First-principles data

crystal; space group; theory; shear modulus [GPa]; elastic modulus (E) [GPa]; ν; calculated density [g/cm^3]; bulk modulus [GPa]; universal anisotropy index (5G_V/GR + KV/KR − 6)
La1 O3 Y1; No. 11; DFT (r2SCAN); 38.6; 101; 0.30; 4.90; 83.2; 1.5
Ir1 Pt1 Te6; No. 148; r²SCAN+rVV10; 36.5; 95.1; 0.30; 9.48; 79.8; 0.44